Calculated properties

At the r²SCAN level, the 121Sb Mössbauer spectrum of CuPdMn$_{2}$Sb$_{2}$ (R3m, No. 160) shows an average Mössbauer isomer shift (IS) referenced to InSb of 1.15 mm/s.